First-principles data

Compound	Space group	System	Functional	Remark	Result
ZnIn$_4$P$_4$S (01$\bar{1}$20)	R3m	ZnIn$_4$P$_4$S-terminated, with ZnIn$_4$P$_4$S beneath	r2SCAN+rVV10	-	mean surface energy 0.79 J/m²; mean tensile surface stress averaged over directions 0.6 N/m
Ti$_4$CN$_3$	Pm$\bar{3}$m	dilute nitrogen-site oxygen	r²SCAN	with a chemical potential of -2.98 eV for the replaced atom	heat of solution from its element -4.74 eV